Simulation summary

| compound | space group | case | theory | remark | defect formation energy [eV] |
|---|---|---|---|---|---|
| FeNaFr₂Cl₆ | Fm3̄m, no. 225 | neutral iron interstitial, 30-atom cell, from the pure elements | DFT-HSE06 | doubtful: it includes the strain energy of another functional's geometry | -0.20 |
| Co₄GdB | P6/mmm, no. 191 | neutral cobalt vacancy (6-fold site), 36-atom cell, from the pure elements | MACE-MPA-0 (machine-learned potential) | - | 0.79 |